{"compound": "Pt6Mn5Ru", "space_group": "C2/m, No. 12", "method": "GGA-PBEsol", "remark": "not the ground state", "mean Ru-site bond distance (CN = 12) [Å]": 2.712}